First-principles data

Crystal & System & Theory & Bader charge of Ru (ground state) [e] & Bader charge of Ru (with the core hole, counting its charge) [e] \\
\hline
clean Ru(0001) surface & surface Ru atom (bonded to H and 9 Ru, and to C and B of the adsorbate; 0.1 Å above the adsorbate-free surface's top heavy atom; one of 3 alike) beside intact adsorbed BMe3, adsorbed at a surface density of 0.99 × 10¹⁴ per cm² & r2SCAN on r2SCAN+rVV10 geometries & 0.05 & -0.23 \\